1. C interstitial at the coincidence-site-lattice interface between RuAl(110) and Ti-terminated TiN(111), 1.64 nm² of interface per solute atom, surface cell ratio 13:21, relative rotation 11.3°, residual TiN strain 1.7% / -1.2%: GGA-PBEsol (remark: the same calculation in r2SCAN missed its lab check; an idealized interface, with no sites tried inside the TiN; the conductor would break within itself first) change in Griffith work of interfacial separation per solute atom (Rice-Wang, negative if embrittling), solute on the TiN fracture surface 0.76 eV
2. prereaction complex for HfCl4(g) + Si(NH2)4(g) → Hf(NH2)Cl3(g) + SiCl(NH2)3(g), singlet; second reactant: a molecular model of an amino group; surface modeled: silicon nitride: ωB97X-D3(BJ) scissile Hf–Cl bond distance 2.43 Å, MBO(Hf–Cl) for the bond broken during the reaction 0.90, scissile Si–N bond distance 1.77 Å, MBO(Si–N) for the bond broken during the reaction 0.99, Hf–N distance (bond formed in the reaction) 2.36 Å, Hf-N MBO (bond formed on reaction) 0.43